Simulation summary

| compound | symmetry | system | theory | remark | result |
|---|---|---|---|---|---|
| monoclinic zirconia | - | complex of Nb on the Zr site and Cl on the O site (Nb_Zr–Cl_O), charge +1, spin 1/2, on the O site with 3 Zr at a mean 2.09 Å, about C1 symmetry, nucleus: Zr with 7 O at 2.05 to 2.26 Å, 3.48 Å from the atom with the most spin | r²SCAN on HSE06 geometries | - | atomic spin population (Voronoi partitioning) 0.007 electrons |
| amorphous-phase Y2Si2O7 | - | reaction Y-O + NH3 → Y-NH2 + H-O of one molecule with one Y-O bond, single representative site, r(Y–O) = 2.37 Å, 7 O on the attacked Y, 1 Si + 2 Y on the leaving O, angles to the bond 87°/129° | r²SCAN on r²SCAN+rVV10 geometries | not checked against measurements; a learned potential made the glass; other bonds change too; the search is unsure in glasses with a metal | energy of the pre-reaction complex relative to the gas-phase molecule and the bare glass 2.06 eV |
| As vacancy near the interface of Al2O3 on As-terminated GaAs(001) | - | 9.4 Å into the GaAs from interface 1, the upper As-terminated (001) face of GaAs against Al2O3, at a site bonded to 4 Ga | HSE06 | one site in one model; a metastable level; this method missed its lab check; includes rebonding | trap energy ET − Ev in GaAs band-edge reference, vertical transition 0 → -1 1.09 eV; E_rel (q: 0 → -1, after the vertical transition) 0.44 eV; trap energy ET − Ev in GaAs band-edge reference, vertical transition -1 → 0 0.11 eV; E_rel (q: -1 → 0, after the vertical transition) 0.54 eV; mass-weighted displacement ΔQ between charge states 0 and -1 12.6 amu^½ Å |
| hydroxylated α-Al2O3(0001) surface bearing 15.3 bridging OH per nm² | - | reaction O-H* + Ge(OEt)4 → O-Ge(OEt)3* + EtOH (first ligand exchange), computational cell spanning 1.37 nm^2 | HSE06-D3(BJ)//r²SCAN+rVV10 | r2SCAN+rVV10 missed its lab check on barriers | activation energy Ea measured from the adsorbed state 0.39 eV; saddle-point energy relative to the reactant asymptote -0.90 eV; back-reaction barrier from the surface-bound products 0.83 eV; overall ΔE‡ including the desorption step (greatest rise from any state to any that follows it) 0.82 eV |
| h-boron nitride | - | complex of C on the N site and Be on the B site (C_N–Be_B), at the measured lattice, charge +1, spin 1/2, about Cs symmetry, nucleus: B with 3 N at 1.44 to 1.46 Å, 1.46 Å from the atom with the most spin, mean of 2 alike, the lower in isotropic coupling's size of 2 such | HSE06 | in a test radical the isotropic part was over 25% off the all-electron value | smallest-magnitude principal value of the ¹¹B hyperfine tensor -5.32 MHz; ¹¹B principal hyperfine component A2 (intermediate in magnitude) -12.9 MHz; largest-magnitude principal value of A(¹¹B) -15.0 MHz; core-polarization contribution to the ¹¹B isotropic hyperfine coupling constant 0.42 MHz |
| amorphous-phase ZrSiO4 | - | one triplet O2 molecule | PBE0-D3(BJ) on r²SCAN+rVV10 geometries | not checked against measurements; a learned potential made the glass; the search can miss sites where the gas takes an electron or reacts; in some cells a lower path may be missing | median of ETS − E_gas for permeation over 5 cells (TS: highest point of the easiest path through the glass, gas: free-gas reference state) 2.24 eV; migration barrier from the lowest-energy site to the highest saddle point on the most favorable path through the glass, median across 5 simulation cells 2.17 eV |
| polar Pca2₁ phase of ZrO2 with 6.25 cat.% Ba and compensating vacancies on 3.12% of O sites | - | (111) film, +2% biaxial strain, Zr30Ba2O62 SQS cell, homogeneous polarization switching via Pbcm with O crossing the cation planes | HSE06 on r²SCAN+rVV10 geometries | not checked against measurements; the polar phase is strongly distorted | ferroelectric switching barrier 154.8 meV per formula unit |
| clean rutile TiO2 (110) surface | - | ordered monolayer of the amine C4H11N (R-NH2 → RNH2*, R = butyl), molecular coverage 5.23 nm⁻², 2 per periodic cell | rev-vdW-DF2 | this kind of calculation missed its lab check; sensitive to the slab's thickness; not every molecule is bonded to the surface | monolayer thickness (top atom of the uncoated surface to top atom of the molecules, excluding H) 6.1 Å |
| SiC (silicon carbide) | P63mc | V substituting for Si at the C-core basal-plane 90° Shockley partial, 4H polytype, Burgers vector 1/3⟨1-100⟩, line along ⟨11-20⟩, glide plane (0001), core structure: glide set, with the single-period reconstruction, one defect per 12.3 Å of line | HSE06 on r²SCAN geometries | the same calculation in r2SCAN missed its lab check in Si | dislocation binding energy for a Fermi level 0.51 eV above the valence band maximum, positive if attractive 1.16 eV; dislocation binding energy for a Fermi level 2.61 eV above the valence band maximum, positive if attractive 1.06 eV |
| tetragonal (P42/nmc) phase of Hf0.25Zr0.75O2 doped with Gd on 6.25% of cation sites, with 1.56% of the O sites vacant for charge compensation | - | σ = 0, single SQS configuration, Zr23Hf7Gd2O63 | r2SCAN | not checked against measurements | shortest edge length of the pseudo-cubic unit cell 5.115 Å; pseudocubic lattice parameter bpc, with apc ≤ bpc ≤ cpc 5.120 Å; longest pseudocubic lattice parameter 5.209 Å |
| HfO2 (hafnium oxide) | Pca21 | complex of Zr on the Hf site and N on the O site (Zr_Hf–N_O), charge 0, spin 1/2, on the O site with 3 Hf at a mean 2.10 Å, about C1 symmetry, nucleus: Hf with 1 N at 2.10 Å and 6 O at 2.11 to 2.24 Å, 2.1 Å from the atom with the most spin | DD-PBE0 on HSE06 geometries | the electron may be partly the host's own; the isotropic part lacks core polarization | Hf-177 isotropic HFCC -24.9 MHz; ¹⁷⁷Hf dipolar HFC A_dip (A∥ = A_iso + 2A_dip) 0.67 MHz |
| ZrSi2 | Cmcm | Ti on Si's site, the lowest of the inequivalent sites | r2SCAN | not checked against measurements | heat of solution of titanium (references: bulk Ti and bulk Si) 0.52 eV |
| the intermediate in the aqueous cleavage of the W-O bond of WO2(OH)-OWO2OH (a cluster model of WO3) by H3PO4 | - | 2 further explicit waters, etchant at 1 mol/L, a path on which the metal first binds the new group; at this point: with the bond whole and a new group other than water on the metal | B3LYP-D4/C-PCM | - | distance between the central W and the leaving O 1.857 Å |
| wurtzite ZnS with 8.33% Cd on the cation sublattice | - | σ = 0, single SQS configuration, Zn44Cd4S48 | HSE06 | not checked against measurements | unit-cell edge length a 3.862 Å; c-axis lattice constant 6.318 Å |
| outward hopping of atomic oxygen at the Si-terminated C54-type TiSi2(111) surface | - | axes a < b < c, the most weakly bound atom of an adsorbed layer of 4.4 O atoms/nm² (3 per cell), with the others left on the surface, from its most stable site 2.15 to 4.3 Å deep to that up to 2.15 Å deep | rev-vdW-DF2 | not checked against measurements; the clean surface is partly reconstructed; not the effective barrier, as the route passes a lower minimum that would trap the atom | saddle-point energy relative to the initial site, ZPE not included 0.49 eV |
| a shorted capacitor of polar (Pca21) ZrO2 (001) between Ti-ended TiB2(0001) electrodes | - | 8 cation planes thick, AlB2-type TiB2 strained to fit the film, abrupt single-domain model, polarization counted from cubic fluorite | RPBE on r²SCAN+rVV10 geometries | the same calculation in r2SCAN+rVV10 missed its lab check; includes any change in the interface's bonding | change in the interfacial barrier EC − EF on ferroelectric switching (P away from minus toward the electrode) 0.35 eV |
| the reaction Sc(Me-amd)3* → Sc(Me-amd)2* + Me-amd* on Al/Sc-terminated Al3Sc(111) precovered with 10.3 Sc per nm² | - | 2.03 nm² cell, Me-amd: N,N'-dimethylacetamidinate | r²SCAN+rVV10//rev-vdW-DF2 | the same calculation in rev-vdW-DF2 missed its lab check on clean surfaces' barriers; the surface itself rearranges; may include the slab's own magnetism; the program warned about an electronic state | ETS − EIS, with the adsorbed reactant as initial state 0.25 eV; transition-state level on the energy profile, with the gas-phase reactant as zero -6.88 eV; difference in gas-referenced transition-state energy between the covered and clean surfaces (covered − clean) -4.37 eV |
| Ni2Si | Pnma | Na on Si's site | PBEsol on r²SCAN geometries | not checked against measurements | heat of solution of sodium (references: bulk Na and bulk Si) 3.38 eV |
| Pca2₁ Hf0.5Zr0.5O2 | - | biaxially strained (0%) (101) film, single Hf16Zr16O64 SQS, coherent polarization reversal by exchange of the polar and nonpolar spacer layers | HSE06 on r²SCAN+rVV10 geometries | not checked against measurements; may be too low, as this method's own top may lie elsewhere; another path to the same state is lower | ferroelectric switching barrier 41.5 meV per formula unit |
| amorphous gallium-zinc oxide (1:2 Ga:Zn) | - | O atom (bonded to 2 Ga and 1 Zn; 2.98 Å from the defect) at an O vacancy with one H 4.0 Å away (charge -1; as H on metal; the missing O was bonded to 1 Ga and 2 Zn; the metals nearest to the vacant site are Zn at 1.4 Å, Zn at 1.7 Å, Ga at 2.1 Å, Ga at 3.1 Å and Zn at 3.2 Å) | LAK on r²SCAN geometries | such values missed their lab check; a learned potential made the glass; metals trap two of the electrons, and in HSE06 such forms are almost never as stable as charge +1 | ¹⁷O NMR quadrupolar coupling parameter C_Q 4.44 MHz |
| diamond cubic Si | Fd-3m | Ge on Si's site next to Se on Si's site, net spin 0 μB at charge +2 and 1 μB at charge +1 | DD-r²SCAN | - | (2+/1+) thermodynamic transition level above the valence band edge 0.49 eV; (2+/1+) thermodynamic transition level below the conduction band edge 0.66 eV |
| extra silver atom in a borosilicate glass with four B to 15 Si atoms | - | +1 charge state, average over supercells | r2SCAN | the glass is a bond-switching model | Ag Bader charge, transition-state configuration of migration 0.75 e; total spin moment at the transition state (TS) of the hop 0.0 μB; distance from Ag to its nearest atom at the transition state of migration 2.27 Å; E_strain(TS) of the amorphous host, migration 0.44 eV |
| amorphous indium-gallium oxide (1:2 In:Ga) | - | O atom (bonded to 1 In and 2 Ga at 1.81 to 2.19 Å), quenched sample no. 8, free of defects | HSE06 on r²SCAN geometries | such values missed their lab check; a learned potential made the glass | ¹⁷O NMR quadrupolar coupling parameter C_Q 5.85 MHz |
| α-cristobalite SiO2(101) with 4.9 OCH3 per nm² | - | S atom (in C2H5S; bonded to C, and to C of the surface; accepting an H bond from O) of reacted EtSH (split into C3H8S (with CH3 from the slab, with no bond to the surface) and H (on O)), coverage 0.61 per nm² | r²SCAN ΔSCF on r²SCAN+rVV10 geometries | its lab check passed, but had no case like this; other products may be lower | S 2p3/2 core-level binding energy (CLBE, from the surface's pre-adsorption vacuum level, aligned to one measured peak) 168.12 eV |